Simulation summary

Formula; System; Functional; Remark; Result
2H-aluminum nitride; Mg_Al-Ca_Al complex, charge +1, spin 3/2, about Cs symmetry, nucleus: Ca with 5 N at 2.20 to 2.75 Å, part of the defect, 2.2 Å from the atom with the most spin; r2SCAN on HSE06 geometries; "a state with opposed spins is lower; the ground state is unsure"; "quadrupole coupling eQVzz/h of ⁴³Ca 3.36 MHz; net spin on the atom (in its Voronoi cell) 0.132 electrons"
baddeleyite-type hafnia; Si_Hf-Ca_Hf complex, charge -1, spin 1/2, about C1 symmetry, nucleus: Ca with 7 O at 2.19 to 2.78 Å, part of the defect, 2.78 Å from the atom with the most spin; DD-PBE0 on HSE06 geometries; this charge is never the stable one; "quadrupole coupling eQVzz/h of ⁴³Ca -6.02 MHz; net spin on the atom (in its Voronoi cell) 0.003 electrons"
monoclinic gallium(III) oxide; In_Ga-Ca_Ga complex, charge +1, spin 1, on the Ga site with 6 O at a mean 2.00 Å and the Ga site with 6 O at a mean 2.00 Å, about C1 symmetry, nucleus: Ca with 6 O at 2.13 to 2.32 Å, part of the defect, 2.32 Å from the atom with the most spin; PBEsol on HSE06 geometries; -; "quadrupole coupling eQVzz/h of ⁴³Ca 3.57 MHz; net spin on the atom (in its Voronoi cell) -0.005 electrons"
α-aluminum oxide; F_O-Ca_Al complex, charge +2, spin 1, about C1 symmetry, nucleus: Ca with 1 F at 2.10 Å and 5 O at 2.14 to 2.28 Å, part of the defect, 4.06 Å from the atom with the most spin; DD-PBE0 on HSE06 geometries; the sign means little, as η is near 1; quadrupole coupling eQVzz/h of ⁴³Ca 1.88 MHz
4H-silicon carbide; Ca_Si defect, 4H polytype, charge -1, spin 1/2, on the quasi-cubic site of Si, about Cs symmetry, nucleus: Ca with 5 C at 2.23 to 2.95 Å, part of the defect, 2.23 Å from the atom with the most spin; PBEsol on HSE06 geometries; -; "quadrupole coupling eQVzz/h of ⁴³Ca -2.50 MHz; net spin on the atom (in its Voronoi cell) 0.069 electrons"
wurtzite gallium(III) nitride; Mn_Ga-Ca_Ga complex, charge 0, spin 3/2, about Cs symmetry, nucleus: Ca with 4 N at 2.21 to 2.29 Å, part of the defect, 3.17 Å from the atom with the most spin; HSE06 hybrid DFT; -; "quadrupole coupling eQVzz/h of ⁴³Ca -1.49 MHz; field-gradient asymmetry η 0.11; net spin on the atom (in its Voronoi cell) 0.002 electrons; net s spin on the atom (in its PAW sphere) 0.001 electrons; net d spin on the atom (in its PAW sphere) 0.001 electrons"